Computed values

Calculations on BaCuHfO4 (I4mm) (under 8 GPa pressure) with LDA (remark: doubtful) yield a N(E) within ~0.2 eV of EF of 0.108 states/eV per atom. Calculations on In7AlP7As (Pm) with PBE+D3 yield a computed band gap of 0.49 eV. With PET-OMat-S (machine-learned potential), we obtain for Ce3In (Pm-3m) (+1.5% biaxial strain in the (110) plane, other dimensions held) a total energy per atom referenced to zero strain of 4.218 meV atom⁻¹ and a direction-averaged in-plane stress σip (positive for tension) of 1.532 GPa. With PET-MAD-S 1.6 (machine-learned potential), we obtain for K2TaNbO6 (P4/mmm) a V/N of 12.8 Å³ per atom. Calculations on Pb2HfTiO6 (R3m) with GGA-PBE yield an enthalpy of formation of -2.44 eV atom⁻¹. Calculations on AlBNAs (Pmm2) (keeping the AlBNP lattice) with GGA-PBE yield a N(E) within ~0.2 eV of EF of 0.167 states/eV per atom and a ⟨vF⟩ of 8.636 10⁵ m/s. Calculations on Rb2PbCdI6 (P4/mmm) with GGA-PBEsol yield a density of 4.637 g/cc, an avg. NN distance rNN of 3.196 Å, a length of lattice vector a of 6.125 Å, a unit-cell parameter c of 11.95 Å and a mean first-shell distance at the I site of 3.017 Å. Calculations on AuSi4 (Ccce) (under 5 GPa pressure) with GGA-PBE yield a D(EF) of 0.389 states/eV per atom.